the gas-phase ion-pair formation e⁻ + Y(NH2)3 → Y(NH2)2⁺ + NH2⁻ + e⁻ by PBE0-D3(BJ)//ωB97X-D3(BJ) (remark: not checked against measurements) => 0 K thermochemical threshold energy 8.95 eV
gas-phase dissociative ionization e⁻ + Si(NH2)(NMe2)3 → Si(NMe2)3⁺ + NH2 + 2 e⁻ by PBE0-D3(BJ)//ωB97X-D3(BJ) (remark: not checked against measurements) => 0 K thermochemical threshold energy 9.52 eV
gas-phase dissociative electron attachment e⁻ + Me2NNH2 → CH3N(CH2)NH2⁻ (as loosely held pieces) + H, parent molecule: 1,1-dimethylhydrazine by r2SCAN-D4//ωB97X-D3(BJ) (remark: not checked against measurements) => 0 K thermochemical threshold energy 2.76 eV
dissociative (e,2e) reaction of gas-phase FSO₃H leading to neutral HOSFO and the O⁺ ion, parent molecule: fluorosulfonic acid by r2SCAN-D4//ωB97X-D3(BJ) (remark: not checked against measurements) => 0 K thermochemical threshold energy 18.14 eV
gas-phase DEA channel TaO(NH₂)₃ + e⁻ → TaO(NH₂)₂⁻ + NH₂ by ωB97M-V//ωB97X-D3(BJ) (remark: not checked against measurements) => 0 K thermochemical threshold energy 3.70 eV
the gas-phase dissociative ionization e⁻ + YHEt2 → YHEt⁺ (rearranged) + C2H5 + 2 e⁻ by B2GP-PLYP-D3(BJ)//ωB97X-D3(BJ) (remark: not checked against measurements) => 0 K thermochemical threshold energy 8.34 eV
gas-phase dissociative ionization e⁻ + ZrMeCl3 → ZrMeCl2⁺ + Cl + 2 e⁻ by r2SCAN-D4//ωB97X-D3(BJ) (remark: not checked against measurements) => 0 K thermochemical threshold energy 12.37 eV
gas-phase dissociative ionization e⁻ + AlEt2Cl → AlEt2⁺ + Cl + 2 e⁻ by B2GP-PLYP-D3(BJ)//ωB97X-D3(BJ) (remark: not checked against measurements) => 0 K thermochemical threshold energy 11.21 eV
gas-phase dissociative ionization e⁻ + AlCl3(NCMe) → AlCl3 + MeCN⁺ + 2 e⁻, NCMe: acetonitrile by CCSD(T)//ωB97X-D3(BJ) (remark: not checked against measurements) => 0 K thermochemical threshold energy 13.36 eV
the gas-phase dissociative electron attachment e⁻ + c-C3F6O → C3F5O⁻ (SMILES FC(F)(F)[C]1OC1(F)F) + F, parent molecule: hexafluoropropylene oxide by ωB97M-V//ωB97X-D3(BJ) (remark: not checked against measurements) => 0 K thermochemical threshold energy 2.42 eV
e + Zr(O)H₂ → H + Zr(O)H+ + 2e (dissociative ionization, gas phase) by B2GP-PLYP-D3(BJ)//ωB97X-D3(BJ) (remark: not checked against measurements) => 0 K thermochemical threshold energy 9.85 eV
the gas-phase ion-pair formation e⁻ + Ta(O)H(OiPr)2 → TaO(OiPr)2⁺ + H⁻ + e⁻ by r2SCAN-D4//ωB97X-D3(BJ) (remark: not checked against measurements) => 0 K thermochemical threshold energy 9.66 eV
production of NH₂⁻ plus MoCl₅ by dissociative attachment of a free electron to vapor-phase MoCl₅(NH₂) by PBE0-D3(BJ)//ωB97X-D3(BJ) (remark: not checked against measurements) => 0 K thermochemical threshold energy 0.84 eV
the gas-phase ion-pair formation e⁻ + SnI2 → SnI⁺ + I⁻ + e⁻ by ωB97M-V//ωB97X-D3(BJ) (remark: not checked against measurements) => 0 K thermochemical threshold energy 6.62 eV
gas-phase dissociative electron attachment e⁻ + APTES → CH3CH2OSi(O)(OCH2CH3)CH2CH2CH2NH2⁻ + C2H5, parent molecule: (3-aminopropyl)triethoxysilane by r2SCAN-D4//ωB97X-D3(BJ) (remark: not checked against measurements) => 0 K thermochemical threshold energy 0.17 eV
gas-phase dissociative ionization e⁻ + HfCp(NH2)3 → HfCp(NH2)2⁺ + NH2 + 2 e⁻ by PBE0-D3(BJ)//ωB97X-D3(BJ) (remark: not checked against measurements) => 0 K thermochemical threshold energy 9.74 eV
the gas-phase dissociative ionization e⁻ + SbH2(SH) → SbH2 + SH⁺ + 2 e⁻ by ωB97M-V//ωB97X-D3(BJ) (remark: not checked against measurements) => 0 K thermochemical threshold energy 12.87 eV
production of OH⁻ plus Sn(OH)₃ by dissociative attachment of a free electron to vapor-phase Sn(OH)₄ by PBE0-D3(BJ)//ωB97X-D3(BJ) (remark: not checked against measurements) => 0 K thermochemical threshold energy 2.02 eV
gas-phase ion-pair formation e⁻ + SiMeBr2 → SiMeBr⁺ + Br⁻ + e⁻ by B2GP-PLYP-D3(BJ)//ωB97X-D3(BJ) (remark: not checked against measurements) => 0 K thermochemical threshold energy 7.82 eV
the gas-phase dissociative ionization e⁻ + GaFCl → GaCl + F⁺ + 2 e⁻ by PBE0-D3(BJ)//ωB97X-D3(BJ) (remark: not checked against measurements) => 0 K thermochemical threshold energy 20.48 eV
gas-phase dissociative electron attachment e⁻ + Mo(NtBu)2H2 → Mo(NtBu)2H + H⁻ by ωB97M-V//ωB97X-D3(BJ) (remark: not checked against measurements) => 0 K thermochemical threshold energy 2.29 eV
e + ReF₅ → F + ReF₄+ + 2e (dissociative ionization, gas phase) by CCSD(T)//ωB97X-D3(BJ) (remark: not checked against measurements) => 0 K thermochemical threshold energy 13.88 eV
the gas-phase dissociative ionization e⁻ + Bi(vinyl) → Bi + C2H3⁺ + 2 e⁻ by r2SCAN-D4//ωB97X-D3(BJ) (remark: not checked against measurements) => 0 K thermochemical threshold energy 10.80 eV
gas-phase MoF₅⁺ production via e⁻ + MoF₅(OH) → MoF₅⁺ + OH + 2e⁻ by PBE0-D3(BJ)//ωB97X-D3(BJ) (remark: not checked against measurements) => 0 K thermochemical threshold energy 12.80 eV
gas-phase ion-pair formation e⁻ + MoCp2(NH2) → MoCp(NH2)⁺ + Cp⁻ + e⁻ by B2GP-PLYP-D3(BJ)//ωB97X-D3(BJ) (remark: not checked against measurements) => 0 K thermochemical threshold energy 7.91 eV
gas-phase dissociative ionization e⁻ + SnMe2I → SnMeI⁺ + CH3 + 2 e⁻ by B2GP-PLYP-D3(BJ)//ωB97X-D3(BJ) (remark: not checked against measurements) => 0 K thermochemical threshold energy 9.52 eV
gas-phase dissociative ionization e⁻ + SiMe(NMe2)3 → SiMe(NMe2)2 + NMe2⁺ + 2 e⁻ by PBE0-D3(BJ)//ωB97X-D3(BJ) (remark: not checked against measurements; a ground state's spin is unsure; the ion is taken intact, though it has a lower isomer) => 0 K thermochemical threshold energy 12.64 eV
dissociative (e,2e) reaction of gas-phase IrCl(CO)₂ leading to neutral Ir(CO)₂ and the Cl⁺ ion by ωB97M-V//ωB97X-D3(BJ) (remark: not checked against measurements) => 0 K thermochemical threshold energy 16.76 eV
gas-phase dissociative ionization e⁻ + SiMe2Br2 → SiMeBr2⁺ + CH3 + 2 e⁻ by CCSD(T)//ωB97X-D3(BJ) (remark: not checked against measurements) => 0 K thermochemical threshold energy 11.05 eV
gas-phase dissociative ionization e⁻ + SnMe2F → SnMeF + CH3⁺ + 2 e⁻ by B2GP-PLYP-D3(BJ)//ωB97X-D3(BJ) (remark: not checked against measurements) => 0 K thermochemical threshold energy 11.00 eV
electron-induced ion-pair dissociation of gaseous MnI(CO) into CO⁺ and MnI⁻ by r2SCAN-D4//ωB97X-D3(BJ) (remark: not checked against measurements) => 0 K thermochemical threshold energy 13.57 eV
gas-phase ion-pair formation e⁻ + Nb(NtBu)Br3 → Nb(NtBu)Br2⁺ + Br⁻ + e⁻ by r2SCAN-D4//ωB97X-D3(BJ) (remark: not checked against measurements) => 0 K thermochemical threshold energy 8.09 eV